DFT results

With r²SCAN, we obtain for the (11-20) surface of In2GaTe2Se (space group P3m1) (4.2 Å film) a workfunction of 4.62 eV.
With SevenNet-0 (machine-learned potential), we obtain for the (0001) surface of beta-Sn3N4 (space group P63/m) (5.2 Å film) a surface energy σ of 1.43 J m⁻².
Calculations on the (010) surface of GaAlAs2 (space group Cm) (4.0 Å film) with LDA yield an ionization energy of 5.68 eV.
With LDA, we obtain for cubic GaMo4Se8(001) surface (thickness t = 15.2 Å) a magnetic moment per atom of 0.00 Bohr magnetons per atom.
Calculations on a (110)-oriented film of nickel monoaluminide (NiAl) (t ≈ 14 Å, outermost Al atoms replaced with Fe) with PBE yield a magnetic moment per atom of 0.52 Bohr magnetons per atom.
With HSEsol, we obtain for BAl3N4 (space group P-43m) a calculated largest eigenvalue gap in the neighborhood of the Fermi level of 4.565 eV and a calculated energy gap between occupied and unoccupied states of 4.565 eV.
With r²SCAN, we obtain for a neutral missing Nb atom in NbZrN2 (space group P-6m2) (36-atom supercell, referenced to the pure elements) (remark: doubtful: it includes the strain energy of another functional's geometry) a formation energy of 3.25 eV.
Calculations on Al4CdZnO8 (space group F-43m) with PBE yield a formation enthalpy of -2.52 eV atom⁻¹.
Calculations on Ge at the Al position (site 1 of 2) in AlGa3As4 (space group Cm) (substituted fraction x = 1/4) with PBEsol yield a cell parameter a of 13.20 Å, a lattice constant b of 8.069 Å, a lattice constant c of 9.598 Å, a mean dopant–neighbour distance over the 4 closest atoms of 2.501 Å and a relative change in volume per atom of 0.863 %.
Calculations on Se substituting for As in pyrite-type SiAs2 (space group Pa-3) (1 in 16) with PBEsol yield a substitution energy E_sub of -0.13 eV.
With MACE-MPA-0 (machine-learned potential), we obtain for GeSn2N4 (space group P21/m) a Debye temperature (elastic) of 335.8 K.
Calculations on tribarium silicate (Ba3SiO5) (space group I4/mcm) with PBEsol yield a frequency of the highest optical mode at Γ in the computed cell of 882.2 1/cm.
Calculations on a neutral missing O atom (site 1 of 3) in GeSi3O8 (space group C2/m) (36-atom supercell, referenced to the pure elements) with MACE-MPA-0+D3(BJ) (machine-learned potential) yield a formation energy of 6.10 eV.
Calculations on 1T-hafnium(IV) selenide with PBE+D3(BJ) yield an atomic volume of 24.2 Å³ per atom.
With PBE+rVV10L, we obtain for Zn2CdS3(100) surface (space group I-4m2) (thickness t = 7.9 Å) a calculated min. direct gap of 1.924 eV.
With LDA, we obtain for a two-dimensional crystal of TiSSe (space group P3m1) (5 layers thick) a DOS within ~0.2 eV of EF of 0.265 states/eV per atom.
With PBE, we obtain for Au at the Pb position in α-lead difluoride (substituted fraction x = 1/8) a cell parameter a of 6.655 Å, a lattice constant b of 3.872 Å, a lattice constant c of 7.872 Å, a mean dopant–neighbour distance over the 7 closest atoms of 2.555 Å and a relative change in volume per atom of -0.002 %.
Calculations on neutral interstitial Si in SnSi4Ge5 (space group I-4m2) (supercell of 30 atoms) with GFN1-xTB (tight binding) yield a calculated energy gap between occupied and unoccupied states of 0.000 eV.
Calculations on ZrHf3N4 (space group I4/mmm) with PBE yield a cell parameter a of 4.551 Å and a lattice constant c of 9.096 Å.
Calculations on InRh2LaSb(100) surface (space group I4mm) (thickness t = 6.6 Å) with PBEsol yield a DOS within ~0.2 eV of EF of 0.506 states/eV per atom.
Calculations on NbTaC2(110) surface (space group P4/mmm) (thickness t = 6.6 Å) with PBEsol (remark: doubtful) yield a DOS within ~0.2 eV of EF of 0.417 states/eV per atom.
With PBE, we obtain for CdI2-type palladium ditelluride(10-10) surface (thickness t = 7.1 Å) a surface energy σ of 0.26 J m⁻².
Calculations on HfTaC2 (space group R-3m) with r²SCAN yield a DOS within ~0.4 eV of EF of 0.258 states/eV per atom.
Calculations on Ca at the Sc position in Cu4ScY3 (space group Im-3m) (substituted fraction x = 1/4) with RPBE (remark: doubtful: it includes the strain energy of another functional's geometry) yield a substitution energy E_sub of 0.14 eV.